Task: estimate the HSE06 on r2SCAN+rVV10 geometries result for ZrO2:(Al,Ta) in the polar Pca2₁ phase, on 6.25% and 6.25% of cation sites respectively (clamped to the polar phase's (001) plane at 0% biaxial strain, in its own lowest orientation, one quasi-random Zr28Al2Ta2O64 cell) (remark: not checked against measurements).
Answer: film energy relative to the polar orthorhombic phase (Pca2_1) film 0.0 meV per formula unit

Q: What does DFT (LDA) give for lanthanum-doped HfO2, antipolar orthorhombic phase (Pbca), 6.25% of cation sites doped, 1.56% of oxygen sites vacant as compensation (clamped to the polar phase's (111) plane at +2% biaxial strain, in its own lowest orientation, one quasi-random Hf30La2O63 cell) (remark: not checked against measurements)?
A: The film energy relative to the polar orthorhombic phase (Pca2_1) film is -13.4 meV per formula unit.

Task: estimate the r2SCAN+rVV10 result for gadolinium-doped HfO2, antipolar orthorhombic phase (Pbca), 6.25% of cation sites doped, 1.56% of oxygen sites vacant as compensation (clamped to the polar phase's (111) plane at 0% biaxial strain, in its own lowest orientation, one quasi-random Hf30Gd2O63 cell) (remark: not checked against measurements).
Answer: film energy relative to the polar orthorhombic phase (Pca2_1) film -15.2 meV per formula unit

Task: estimate the DFT-PBEsol result for polar orthorhombic (Pca21) ZrO2 with Be on 3.12% of the cation sites and compensating vacancies on 1.56% of the O sites (clamped to the polar phase's (111) plane at 0% biaxial strain, in its own lowest orientation, one quasi-random Zr31BeO63 cell) (remark: not checked against measurements).
Answer: film energy relative to the polar orthorhombic phase (Pca2_1) film -0.1 meV per formula unit

Q: What does HSE06 on r2SCAN+rVV10 geometries give for antipolar orthorhombic (Pbca) Hf0.5Zr0.5O2 with Sc on 12.5% of the cation sites and compensating vacancies on 3.12% of the O sites (clamped to the polar phase's (001) plane at -2% biaxial strain, in its own lowest orientation, one quasi-random Hf14Zr14Sc4O62 cell) (remark: not checked against measurements; the polar phase is strongly distorted)?
A: The film energy relative to the polar orthorhombic phase (Pca2_1) film is -35.3 meV per formula unit.

Q: What does DFT (LDA) give for polar orthorhombic (Pca21) Hf0.5Zr0.5O2 (clamped to the polar phase's (011) plane at +2% biaxial strain, in its own lowest orientation, one quasi-random Hf16Zr16O64 cell) (remark: not checked against measurements)?
A: The film energy relative to the polar orthorhombic phase (Pca2_1) film is 0.0 meV per formula unit.

Q: What does DFT-r2SCAN give for neodymium-doped ZrO2, antipolar orthorhombic phase (Pbca), 6.25% of cation sites doped, 1.56% of oxygen sites vacant as compensation (clamped to the polar phase's (001) plane at -2% biaxial strain, in its own lowest orientation, one quasi-random Zr30Nd2O63 cell) (remark: not checked against measurements)?
A: The film energy relative to the polar orthorhombic phase (Pca2_1) film is -30.9 meV per formula unit.

Q: What does r2SCAN+rVV10 give for m-ZrO2 (P21/c) (clamped to the polar phase's (101) plane at +2% biaxial strain, in its own lowest orientation) (remark: not checked against measurements)?
A: The film energy relative to the polar orthorhombic phase (Pca2_1) film is 14.2 meV per formula unit.

Task: estimate the r2SCAN+rVV10 result for monoclinic P21/c HfO2 doped with 6.25% Ti on the cation sites (clamped to the polar phase's (001) plane at +1% biaxial strain, in its own lowest orientation, one quasi-random Hf30Ti2O64 cell) (remark: not checked against measurements).
Answer: film energy relative to the polar orthorhombic phase (Pca2_1) film -43.2 meV per formula unit

Q: What does DFT-r2SCAN give for ZrO2:(La,Nb) in the polar Pca2₁ phase, on 6.25% and 6.25% of cation sites respectively (clamped to the polar phase's (001) plane at 0% biaxial strain, in its own lowest orientation, one quasi-random Zr28La2Nb2O64 cell) (remark: not checked against measurements)?
A: The film energy relative to the polar orthorhombic phase (Pca2_1) film is 0.0 meV per formula unit.

Q: What does HSE06 on r2SCAN+rVV10 geometries give for tetragonal (P42/nmc) ZrO2 with Ce on 12.5% of the cation sites (clamped to the polar phase's (001) plane at -2% biaxial strain, in its own lowest orientation, one quasi-random Zr28Ce4O64 cell) (remark: the same calculation in r2SCAN+rVV10 missed its lab check)?
A: The film energy relative to the polar orthorhombic phase (Pca2_1) film is 1.3 meV per formula unit.

Task: estimate the DFT-PBEsol result for beryllium-doped HfO2, antipolar orthorhombic phase (Pbca), 3.12% of cation sites doped, 1.56% of oxygen sites vacant as compensation (clamped to the polar phase's (111) plane at +2% biaxial strain, in its own lowest orientation, one quasi-random Hf31BeO63 cell) (remark: not checked against measurements).
Answer: film energy relative to the polar orthorhombic phase (Pca2_1) film 6.0 meV per formula unit

Q: What does DFT-PBEsol give for gadolinium-doped HfO2, antipolar orthorhombic phase (Pbca), 12.5% of cation sites doped, 3.12% of oxygen sites vacant as compensation (clamped to the polar phase's (111) plane at 0% biaxial strain, in its own lowest orientation, one quasi-random Hf28Gd4O62 cell) (remark: not checked against measurements)?
A: The film energy relative to the polar orthorhombic phase (Pca2_1) film is -3.2 meV per formula unit.